Calculated properties

crystal; symmetry; case; functional; remark; result
amorphous Al2O3 surface with an OH density of 7.2 nm⁻²; -; "reaction O-H* + MoCl5 → O-MoCl4* + HCl at a full inhibitor layer of benzenethiol (bound by PhSH + OH* → C6H5S* + H2O; 2.7 per nm²), 1.11 nm² supercell"; rev-vdW-DF2//r²SCAN+rVV10; "not checked against measurements; from a constrained structure, not a true saddle; one patch of a glass that a learned potential made; the slab has a lower form"; "ΔETS (vs. separated reactants) 0.24 eV; energy barrier with respect to the adsorbed state 1.72 eV; ΔETS, inhibited minus uninhibited surface, each at its best site 1.25 eV"
amorphous SiO2 surface with an OH density of 4.1 nm⁻²; -; "reaction O-H* + MoO2Cl2 → O-MoO2Cl* + HCl at a full inhibitor layer of aniline (bound by aniline + OH* → C6H6N* + H2O; 3.4 per nm²), less one molecule per cell,, 1.45 nm² slab cell, gas phase at 10 Pa"; transition-state theory on HSE06-D3(BJ)//r²SCAN+rVV10; "not checked against measurements; one patch of a glass that a learned potential made; the slab has a lower form; with estimated vibrations"; "Arrhenius activation energy of the reaction from the adsorbed state at 400 °C 0.99 eV; base-10 logarithm of the unimolecular rate constant from the adsorbed state in s⁻¹ at 400 °C 5.8; log10 of the back-reaction rate constant in s⁻¹ at 400 °C 9.4; log10 of the reactive sticking coefficient at 400 °C -6.6"
diamond cubic Si; Fd-3m; Sb on Si's site next to a vacancy of Si, net spin 0 μB at charge +1 and 1 μB at charge 0; DD-r²SCAN; "the spin is unsure; such barriers missed their lab check, and real ones can be far lower"; "hole capture barrier Eb (classical, CCD, initial charge state q = 0) 0.01 eV; Marcus hole-capture barrier, q = 0 0.01 eV"
an O vacancy near the interface of orthorhombic Hf0.5Zr0.5O2(100) on amorphous SiO2; -; 0.3 Å into the orthorhombic Hf0.5Zr0.5O2 from interface 2, at a site bonded to 1 Hf + 1 Si + 1 Zr; HSE06; "one site in one model; this method missed its lab check"; effective correlation energy U for defect charge q = -1 0.35 eV
pristine iridium (111) substrate; -; N atom (bonded to 2 N, and to Ir of the surface) of intact adsorbed benzotriazole, surface coverage 0.98 nm⁻²; PBEsol ΔSCF on r²SCAN+rVV10 geometries; its lab check passed, but had no case like this; N 1s XPS peak position on a Fermi-referenced binding-energy scale calibrated with one measured line 399.45 eV
the reaction Mo((CH3)3CN)2Cl2(g) → Mo(s) + 2 CH3C(CH2)CH3(g) + Cl2(g) + H2(g) + N2(g); -; -; ωB97M(2) with measured sublimation enthalpies; the same calculation in ωB97M-V missed its lab check; ΔHr at 298 K 3.78 eV
Ru(OH)(a) → RuO(a) + H(a) on the Ru(0001) facet; -; -; RPBE//rev-vdW-DF2; this method puts whole depositions too far uphill; ΔE of reaction with adsorbates at infinite separation 0.13 eV
CaSi2(10-11) surface Ca vacancy (R-3m, Ca/Si-terminated); -; unreconstructed surface, lowest-energy termination; PBEsol; "not checked against measurements; this ideal face wouldn't be stable in equilibrium"; effective formation energy, measured from the perfectly stoichiometric bulk crystal at 300 °C 0.23 eV
gas-phase dissociation TiCp2Me⁺ → TiCpMe⁺ + Cp; -; -; ωB97M-V//ωB97X-D3(BJ); not checked against measurements; E_diss at 0 K 3.74 eV
InGaZnO4 in the amorphous state; -; "O atom (bonded to 3 In; 2.50 Å from the defect) at an O vacancy (charge 0; the missing O was bonded to 3 In and 1 Ga; nearest metals In at 1.7 Å, In at 2.2 Å, Ga at 2.2 Å, In at 2.3 Å and Ga at 3.5 Å)"; r²SCAN; "such values missed their lab check; a learned potential made the glass; it may ionize in a larger cell"; "nuclear quadrupole coupling constant C_Q of ¹⁷O 6.10 MHz; EFG tensor asymmetry 0.20"
gas-phase fragmentation [Ni(O)H]⁺ (rearranged structure) → [NiO]⁺ + H; -; -; ωB97M-V//ωB97X-D3(BJ); not checked against measurements; E_diss at 0 K 4.91 eV
cubic Cu; No. 225; tungsten impurity atom on the (100) facet, surface: vicinal (9 -1 1), unreconstructed, step direction: [011], terrace width: 11.4 Å, line density: 1 W per 7.6 Å of step, site: terrace center, top layer, substituting Cu; r²SCAN+rVV10 on rescaled PBEsol geometries; relaxed with another moment than this method's; local magnetic moment on W 1.4 Bohr magnetons
gaseous SnH3Cl⁻; -; doublet, anion of: chlorotrihydridotin; ωB97X-D3(BJ); -; "max. Hirshfeld spin on any one H atom 0.15; unpaired spin population on chlorine from Hirshfeld analysis 0.19"
fcc Rh(111) / 4 atomic planes of fcc Al(111) / fcc Rh(111) junction; -; bottom to top, strain up to 3.2%, close-packed rows parallel, leads aligned; RPBE; "the same calculation in r2SCAN missed its lab check; an idealized interface"; Wad (Al/upper Rh) 4.29 J/m²
conversion of surface-bound cyclo[C(CHCH)CHCHCHCH] to cyclo[C(CHC)CHCHCHCH] by O adatoms, with OH* as co-product, on Ni(111); -; -; harmonic transition-state theory on r²SCAN+rVV10//rev-vdW-DF2; the same calculation in rev-vdW-DF2 missed its lab check on barriers; "log10 k_fwd (s⁻¹ per site, unit coverages) at 200 °C 0.6; log10 k_fwd (s⁻¹ per site, unit coverages) at 300 °C 2.8; log10 k_fwd (s⁻¹ per site, unit coverages) at 400 °C 4.4; log10 of the reverse rate constant in s⁻¹ at 300 °C, per site at unit coverages 3.4"
polar orthorhombic (Pca21) HfO2 with Ti on 6.25% of the cation sites; -; (111) film, -1% biaxial strain, Hf30Ti2O64 SQS cell, homogeneous polarization switching with polar and spacer layers interchanged; r²SCAN+rVV10; -; "average displacement of the anions with respect to the cations 0.587 Å; effective charge of an anion over its travel -1.96 e"
protonolysis reaction SiH2Cl2(g) + HI(g) → SiHCl2I(g) + H2(g); -; -; ωB97X-D3(BJ); -; "reacting Si-H bond length in reactant 1 1.47 Å; Mayer bond order of the reacting Si-H bond in the first reactant 0.94; Hirshfeld stockholder charge of the first reactant's silicon atom 0.35 e; second reactant's reacting H–I bond length 1.61 Å; MBO of the reacting H–I bond in reactant 2 0.99"
interstitial O in amorphous In-Ga-O with an In/Ga atomic ratio of 2/1; -; at a site where it rests at charge 0 as a peroxide ion, with O bonded to In at 2.12 Å, In at 2.19 Å, and O bonded to In at 2.22 Å, In at 2.25 Å, In at 2.35 Å, Fermi level at the conduction band minimum, against ½O2; HSE06 (relaxed in HSE06); "a learned potential made the glass; not checked against measurements, and a related check on crystals missed; one site in one model"; "ΔEf (charge 0) 0.86 eV; ΔEf (charge -1) 0.77 eV; ΔEf (charge -2) -0.71 eV"
reaction of adsorbed Si2H6 with adsorbed Cl to form adsorbed SiH3SiH2 and adsorbed HCl on the (110) surface of CsCl-structured RuSi terminated by both Ru and Si; -; -; RPBE//rev-vdW-DF2; "not checked against measurements; an adsorbate has partly split; a bond is so stretched that an adsorbate may be little more than its pieces"; ΔE of reaction with adsorbates at infinite separation 0.73 eV
hydrogenated amorphous SiCN with 39 atomic percent hydrogen (simulated as Si36N22C28H54); -; reaction Si-C + H2O → Si-OH + H-C of one molecule with one Si-C bond, average of 3 typical bonds; r²SCAN+rVV10; "this method missed its lab check on reaction energies; the glass is a bond-switching model"; ΔE_rxn (vs. free molecule + empty glass, negative = favourable) 0.53 eV
isolated neutral Ne–Si atom pair; -; lowest-energy electronic solution found, vs. two non-interacting atoms; scalar-relativistic MP2; not checked against measurements; "interaction energy at a separation of 0.35 Å 942.2 eV; interaction energy at a separation of 0.4 Å 673.9 eV; interaction energy at a separation of 0.45 Å 500.7 eV; interaction energy at a separation of 0.5 Å 385.7 eV; interaction energy at a separation of 0.6 Å 250.0 eV; interaction energy at a separation of 0.7 Å 149.0 eV"
cubic SiC (3C, F-43m) doped with 4.5×10²⁰ cm⁻³ P (0.926% of the Si sites); -; non-SOC calculation, ordered array of neutral impurities, host at its undoped r2SCAN lattice constants; LAK on r²SCAN geometries; the same calculation in HSE06 missed its lab check; computed bandgap shift upon doping, measured between the host-like band edges -0.023 eV
amorphous In-Ga-Zn oxide (In:Ga:Zn = 2:1:1); -; "In atom (with a share of the trapped electrons; neighbours O at 2.15, 2.18, 2.19, 2.22 and 2.33 Å; nearest metal Ga at 3.06 Å; 2.11 Å from the defect) at an O vacancy (charge 0; the missing O was bonded to 2 In and 2 Zn; nearest metals Zn at 1.6 Å, Zn at 1.9 Å, In at 2.1 Å, In at 2.5 Å and Ga at 3.4 Å)"; LAK ΔSCF on r²SCAN geometries; "not checked against measurements; a learned potential made the glass"; In 3d core-level shift (CLS) from the mean In binding energy in the pristine film -0.22 eV
wurtzite-type AlN with zinc substituted on 8.33% and silicon on 8.33% of the cation sites; -; (0001) thin film under +1% biaxial strain, one quasirandom Al40Zn4Si4N48 supercell; PBEsol; the same calculation in r2SCAN+rVV10 missed its lab check; "ordinary component of the high-frequency dielectric tensor, E ⊥ c 4.73; high-frequency dielectric constant parallel to the c axis 4.97"
amorphous In-Ga-Zn oxide (In:Ga:Zn = 5:1:6); -; "In atom (bonded to 5 O; 2.68 Å from the defect) at interstitial H (charge +1; as a hydroxyl; nearest metals Zn at 2.5 Å, Zn at 2.6 Å, In at 2.7 Å, In at 3.0 Å and Zn at 3.3 Å)"; r²SCAN; "not checked against measurements; a learned potential made the glass; without the cell's charged background, about 0.2 eV higher per unit of positive charge; with the core hole its sign may differ"; "In 1s BE shift (initial state only) vs. mean In BE of the defect-free film -0.06 eV; initial-state indium 1s core-electron binding energy minus that of the same atom without the defect -0.11 eV"
amorphous InGaZnO_x (In/Ga/Zn molar ratio 1/1/2); -; "Zn atom (bonded to 4 O; 3.18 Å from the defect) at an O vacancy (charge +2; the missing O was bonded to 2 In and 2 Zn; nearest metals Zn at 1.7 Å, In at 2.6 Å, Ga at 3.0 Å, Zn at 3.1 Å and Zn at 3.2 Å)"; HSE06 on r²SCAN geometries; "such values missed their lab check; a learned potential made the glass; includes a lasting rearrangement of the glass"; ⁶⁷Zn C_Q -29.9 MHz
cleavage of hydrogen from surface-bound SiH2N(CH3)2, with SiHN(CH3)2 and H both staying adsorbed, on NbSi2(10-12) terminated by silicon; -; -; harmonic transition-state theory on RPBE//rev-vdW-DF2; -; "decadic logarithm of the forward rate coefficient in s⁻¹ at 200 °C 9.2; decadic logarithm of the forward rate coefficient in s⁻¹ at 300 °C 9.9; decadic logarithm of the forward rate coefficient in s⁻¹ at 400 °C 10.4; log10 of the reverse rate constant in s⁻¹ at 300 °C, per site at unit coverages 9.2"
hexagonal Os; No. 194; isolated [0001] wire in vacuum, 0.73 nm in diameter,, 13 atoms per unit cell; PBEsol on rescaled r²SCAN geometries; functionals differ widely on its moments; max. site magnetic moment 0.00 Bohr magnetons
elementary step N(CH3)2* → CH3NCH2* + H* at the Al/Ni-terminated (110) surface of NiAl; -; -; rev-vdW-DF2; not checked against measurements; ΔE of reaction with adsorbates at infinite separation 0.19 eV
free-standing (100) slab of polar orthorhombic (Pca21) ZrO2 with 6 cation layers; -; bulk P along [001], H2O surface density of 3 per 26 Å² on each of the two faces; r²SCAN+rVV10; "not checked against measurements; some molecules are loosely bound and turn easily; sensitive to the arrangement of H"; "average nearest-neighbour bond length in cation plane 1 starting from the higher-vacuum-level face 2.148 Å; average nearest-neighbour bond length in cation plane 2 starting from the higher-vacuum-level face 2.149 Å; average nearest-neighbour bond length in cation plane 3 starting from the higher-vacuum-level face 2.149 Å; average nearest-neighbour bond length in cation plane 4 starting from the higher-vacuum-level face 2.149 Å; average nearest-neighbour bond length in cation plane 5 starting from the higher-vacuum-level face 2.149 Å; average nearest-neighbour bond length in cation plane 6 starting from the higher-vacuum-level face 2.149 Å"
Si-N hydrolysis in Si(NHSiH3)2F-NHSiH3 (SiN cluster model, aqueous, F⁻-assisted); -; 3 extra explicit H2O, [etchant] = 1 M, associative pathway; PBE0-D3(BJ)/SMD//B3LYP-D4; "this method missed its lab check; ωB97M-V's Si-N barriers are far below those from measured etch rates"; "Gibbs free energy of activation ΔG‡ at 25 °C for the greatest climb from the reactants or any previously reached minimum 66.1 kJ/mol; log10(k_Eyring/s⁻¹) per bond at 25 °C with 1 mol/L etchant 1.2"
gaseous PCl2Br; -; name: bromodichlorophosphine; r²SCAN-D4//ωB97X-D3(BJ); this method's mean absolute error is over its lab check's limit; vertical IE 9.93 eV